DFT results

When a Cl atom (bonded to Mo, and to Si of the surface) of intact adsorbed MoO2Cl2 on (100)-oriented Si₀.₅Ge₀.₅ with a bare surface (tilted dimers, p(2×2) superstructure) (coverage 0.82 per nm²) is calculated with HSE06 ΔSCF on r2SCAN+rVV10 geometries (remark: its lab check passed, but had no case like this; one random arrangement of the alloy; at best metastable, as a reacted form is lower; less sure, as electrons probably drifted into a level that the hole pulls down), the Cl 2p3/2 core ionization energy (relative to the vacuum level of the surface with no adsorbate, calibrated using one experimental peak) is 204.55 eV.